Calculated properties

[r2SCAN+rVV10] Sr2CaF6 (space group I4/mmm), (103) surface: surface energy = 0.5 J/m2
[r²SCAN] IrPt6Ru7Sc13Si(-321) surface (space group P1): surface energy = 1.9 J/m2
[r²SCAN] Ba3Cu2F3NaSe3(201) surface (space group Pmmn): surface energy = 0.4 J/m2
[r2SCAN+rVV10] orthorhombic lithium indium diselenide(011) surface: surface energy = 0.6 J/m2
[r²SCAN] O2SbY2(101) surface (space group I4/mmm): surface energy = 0.8 J/m2
[r²SCAN] Mg2P4SiSn(103) surface (space group I-4): surface energy = 0.9 J/m2
[r²SCAN] Bi4Br9Ca12K3Se3(210) surface (space group Pm-3n) (remark: may be polar): surface energy = 0.5 J/m2
[r²SCAN] Bi12RhTa2ReO28 (space group P1), (101) surface: surface energy = 0.6 J/m2
[r²SCAN] B3OsRu2Zr3(201) surface (space group Pmma): surface energy = 2.9 J/m2
[r²SCAN] Th3HfO8 (space group P21/c), (41-1) surface: surface energy = 0.9 J/m2
[r²SCAN] Si12C11 (space group C222), (100) surface: surface energy = 2.2 J/m2
[r²SCAN] Mn4Po3Se(102) surface (space group I-42m), no spin: surface energy = 0.3 J/m2
[r2SCAN+rVV10] Bi8Rh5(101) surface (space group C2/m): surface energy = 0.7 J/m2
[r2SCAN+D4] 1T-molybdenum disulfide(10-13) surface (remark: perhaps lowered by a distortion): surface energy = 0.2 J/m2
[r2SCAN+rVV10] Sb4Se6Te3(0001) surface (space group P-3m1): surface energy = 0.1 J/m2
[r2SCAN+rVV10] InGa4Sb5 (space group R3m), (11-23) surface (remark: may be polar): surface energy = 0.8 J/m2
[r2SCAN+rVV10] B3Bi2Br3(213) surface (space group I4/mcm): surface energy = 0.2 J/m2
[r2SCAN+rVV10] Ti2MoHg (space group P4/mmm), (001) surface: surface energy = 1.8 J/m2
[r²SCAN] spinel cadmium gallate(100) surface (remark: may be polar): surface energy = 1.6 J/m2
[GGA-PBEsol] Hf2ReZn(210) surface (space group Fm-3m): surface energy = 2.4 J/m2
[r²SCAN] Cd3HgO14Ta4(21-31) surface (space group R-3m): surface energy = 1.3 J/m2
[r²SCAN] CaN2W(0001) surface (space group P63/mmc): surface energy = 1.9 J/m2
[r²SCAN] N6Si2Sr5(20-1) surface (space group C2/m): surface energy = 0.9 J/m2
[r²SCAN] BiOsSe (space group P21/c), (10-1) surface: surface energy = 1.1 J/m2
[r²SCAN] BeSnP2 (space group I-42d), (111) surface (remark: may be polar): surface energy = 1.1 J/m2
[r2SCAN+U] Al2GeNiO6(01-15) surface (space group R3) (remark: may be polar): surface energy = 1.8 J/m2
[GGA-PBEsol] AlCu6Ga2(11-20) surface (space group P-62m): surface energy = 1.3 J/m2
[r²SCAN] Sc3Hg2C2 (space group R-3m), (0001) surface: surface energy = 0.5 J/m2
[DFT-LDA] N4YZr3(310) surface (space group Pm-3m): surface energy = 2.1 J/m2
[r²SCAN] GaMg2Ni3(21-31) surface (space group R-3m), no spin: surface energy = 1.7 J/m2
[r²SCAN] AlCa2CuO3S(203) surface (space group P4/nmm): surface energy = 1.0 J/m2
[GGA-PBEsol] LaN2Ti(101) surface (space group P4/nmm): surface energy = 1.3 J/m2